| compound | space group | case | method | remark | result |
|---|---|---|---|---|---|
| (11$\bar{2}$0)-oriented SnGe$_{5}$ surface | P3m1 | 8.4 Å film, hydrogen-capped | GGA-PBE | - | ionization potential 4.5 eV |
| Ga$_{5}$AlN$_{6}$ | P3m1 | nitrogen-site oxygen (site 6 of 6), 16.7% O | GGA-PBEsol | - | lattice constant a 3.184 angstrom; lattice constant c 15.76 angstrom; ⟨d$_{NN}$⟩ (dopant site, 4-fold coordination) 2.034 angstrom; volume change per atom 2.850 % |
| NbMoS$_{4}$ | C2/m | - | LDA | - | average volume per atom 18 Å³/atom |
| MgCdGe2P4 | I-4 | - | vdW-DF-cx | - | effective mass of electrons 0.11 m0 |
| ScAlSe3 | P3m1, trigonal | - | r2SCAN+D3(BJ) | - | reciprocal of the direction-averaged inverse hole effective mass 0.503 m0 |
| ReSTe | R3m | 2D sheet, 1 layer | PBE+D3(BJ) | - | enthalpy of formation 0.0 eV atom⁻¹ |
| InAl$_{4}$P$_{3}$As$_{2}$ | Cm | neutral aluminum on the arsenic site (site 1 of 2), 30-atom cell | r²SCAN | doubtful: the moment doesn't fit the electron count, so bands are partly filled on this k-mesh | computed gap between the highest occupied and lowest unoccupied levels 0.000 eV |
| InGa$_{2}$Al$_{2}$As$_{5}$ | Cm | arsenic-site sulfur (next to 3 Ga and 1 In), 1 in 15 | LDA | doubtful: it includes the strain energy of another functional's geometry | substitution energy 0.1 eV |
| ZrSn2Se3S3 | - | sheet | WC | doubtful: it includes the strain energy of another functional's geometry | alloy formation energy referenced to the corresponding ZrSn$_{2}$S$_{6}$ and ZrSn$_{2}$Se$_{6}$ sheets -5.891 meV per atom |
| Lu$_{2}$InSbO$_{6}$ | R3 | - | MACE-MPA-0+D3(BJ) (machine-learned potential) | - | enthalpy of formation -2.7 eV atom⁻¹ |
| ordered Ge$_{0.5}$Si$_{0.5}$O$_{2}$ | C222$_{1}$ | - | vdW-DF-cx | doubtful: it includes the strain energy of another functional's geometry | enthalpy of formation -2.1 eV atom⁻¹ |
| (11$\bar{2}$0)-oriented In$_{5}$N$_{2}$As$_{3}$ surface | R3m | 4.0 Å film | r²SCAN | - | ionization potential 5.5 eV |